Computed values

formula & symmetry & case & method & remark & result \\
\hline
AlN(10-10), with one NH2 on each top Al and one H on each top N & - & Al atom (in C3H10AlN2O; bonded to O and N, and to 3 N of the surface) of the adsorbed product of the step N-AlMe(OiPr)* + N2H4 → N-Al(OiPr)(NHNH2)* + CH4 (earlier: AlMe2(OiPr) monomer binds at N-H and loses Me as CH4), coverage 1.08 per nm² & PBEsol ΔSCF on r2SCAN+rVV10 geometries & not checked against measurements; the product may have lower forms & core-level Al 2p3/2 binding-energy shift (relative to Al bonded to O and 2 C in gaseous AlMe2(OiPr)) -1.94 eV \\
hydroxylated monoclinic HfO2(-111), with 2.3 terminal OH and 2.3 bridging OH per nm² & - & Br atom (bonded to Br; accepting an H bond from O) of intact adsorbed Br2, coverage 0.76 per nm² & PBEsol ΔSCF on r2SCAN+rVV10 geometries & its lab check passed, but had no case like this & core-level Br 3d5/2 binding energy (from the vacuum level of the adsorbate-free surface, calibrated to one measured line) 74.48 eV \\
4H-SiC & P6$_{3}$mc & Ta$_{\mathrm{Si}}$, 4H polytype, charge 0, spin 1/2, on the quasi-cubic site of Si, about C1 symmetry, nucleus: Si with 4 C at 1.85 to 1.89 Å, 3.18 Å from the atom with the most spin, mean of 2 alike & DD-PBE0 on HSE06 geometries & not fully relaxed; the isotropic part lacks core polarization & isotropic ²⁹Si hyperfine coupling a -31.2 MHz; axial ²⁹Si hyperfine coupling b (A∥ = a + 2b) -1.54 MHz \\
Si & Fd$\bar{3}$m & Au interstitial at the perfect 60° dislocation, Burgers vector 1/2⟨110⟩, line along ⟨110⟩, glide plane (111), core structure: glide set, with a 5/7 ring and its core atoms paired along the line, one defect per 15.4 Å of line & r²SCAN & this method missed its lab check & binding energy to the dislocation (positive if they attract, Fermi level 0.21 eV above the valence band) 1.91 eV; binding energy to the dislocation (positive if they attract, Fermi level 0.34 eV above the valence band) 1.91 eV \\
Int-2 in the breaking of the silicon–germanium bond of Si(OH)$_{3}$–GeH$_{3}$ (cluster model for SiGe) by aqueous HF$_{2}$⁻ with NH$_{4}$⁺ & - & 3 further explicit waters, etchant at 1 mol/L, its parts already together, associative path; at this point: with the bond broken and a new group on the center & ωB97M-V/SMD//B3LYP-D4 & - & intrinsic atomic orbital charge on the central Si 1.99 e; intrinsic atomic orbital charge on the leaving Ge -0.35 e; Si-F Wiberg bond order (new bond) 0.61 \\
amorphous In-Ga mixed oxide with a molar In-to-Ga ratio of 1:2 & - & O atom (bonded to 2 In and 1 Ga; 3.11 Å from the defect) at interstitial H (charge -1; as H on metal; nearest metals Ga at 1.6 Å, Ga at 1.8 Å, Ga at 2.9 Å, Ga at 3.1 Å and In at 3.2 Å) & HSE06 on r2SCAN geometries & such values missed their lab check; a learned potential made the glass; usually not the lowest form at this charge; includes a lasting rearrangement of the glass & quadrupole coupling C_Q of ¹⁷O 5.20 MHz \\
MgO & Fm-3m & Tc on Mg's site, net spin 2 μB at charge +3 and 3 μB at charge +2 & r²SCAN & one charge would lose its carrier to a band & mass-weighted displacement ΔQ between the charge states (+3/+2) 0.94 amu^½ Å; largest displacement of an atom between the charge states (+3/+2) 0.08 Å \\
Mg_2 supported on β-Si$_{3}$N$_{4}$ (10$\bar{1}$0) with 4.5 NH$_{2}$ per nm² and 4.5 NH per nm² & - & unreacted on the surface & r2SCAN+rVV10 & this method missed its lab check & energy of the heaped or upright form less the flat-lying form -0.13 eV \\